| crystal | space group | system | experimental value | functional | remark | result |
|---|---|---|---|---|---|---|
| Ge₆Si₃C | Cm, #8 | - | - | PET-OMat-S (machine-learned potential) | - | formation energy from the elements 0.21 eV/atom |
| wurtzite MgO | P6₃mc, #186 | (101̄0) facet, 8.6 Å thick | MgO (Fm-3m): electron affinity = 1 eV | DFT (PBE) | - | E_vac − E_CBM 2.56 eV |
| GeSb₂Te₄ | R3m, #160 | V(Sb)× center (site 2 of 2), calculated in a cell of 28 atoms | - | r2SCAN+rVV10 | - | mean outward relaxation of the nearest neighbours around the defect -0.048 Å; largest atomic shift in the host crystal 0.428 Å |
| MgZnSSe | Pmm2, #25 | Br(Se) center, substitution level 1/8 | - | RPBE | doubtful: it includes the strain energy of another functional's geometry | ΔE_sub 1.31 eV |
| TiAl₃ | C2/m, #12 | Na(Ti) center, substitution level 1/8 | - | DFT (r2SCAN) | - | density of electronic states g(E) within roughly 0.4 eV on either side of the Fermi level 0.328 states/eV per atom |
| FeB-type HfSi | Pnma, #62 | (100) facet, 13.7 Å thick | - | DFT (PBEsol) | - | work function 2.82 eV |
| WSiC₂ | P6₃mc, #186 | - | - | rSCAN | doubtful: it includes the strain energy of another functional's geometry | formation energy from the elements 0.26 eV/atom |
| BaZrO₂ | R3m, #160 | (112̄0) facet, 3.7 Å thick | - | DFT (PBE) | - | density of electronic states g(E) within roughly 0.2 eV on either side of the Fermi level 0.661 states/eV per atom |